SnW4V4 (Imm2) by DFT-PBEsol → volume 15 Å³ per atom
LiAl2Pt3Pd6 (C2/m) by r2SCAN+SOC → volume 14 Å³ per atom